Simulation summary

## tetragonal TaAu (No. 123)
mBEEF results
energy of formation: -0.14 eV per atom